Simulation summary

TiP (titanium phosphide) (space group P6₃/mmc) by r2SCAN+rVV10 => energy of formation -1.28 eV/atom; vs lab value: TiP (hexagonal, P63/mmc): formation enthalpy = -283 kJ/mol (298 K)
TaZn (space group Pmna) by r2SCAN meta-GGA => energy of formation -0.11 eV/atom
Al₂MoSe₄ (space group R-3) by r2SCAN+rVV10 => energy of formation -0.80 eV/atom
KTi(CN₂)₂ (space group R-3m) by r2SCAN meta-GGA => energy of formation -0.53 eV/atom
Ho₄Ga₂AlSi₂ (space group C2/m) by r2SCAN meta-GGA => energy of formation -0.77 eV/atom
LiTi₂WN₅ (space group Cmc2₁), NSP calculation by r2SCAN meta-GGA => energy of formation -1.16 eV/atom
PtOF2 (space group P21212) by r2SCAN+rVV10 => energy of formation -1.10 eV/atom
Mn₂VS₄ (space group I4/mmm) by r2SCAN+rVV10 => energy of formation -0.98 eV/atom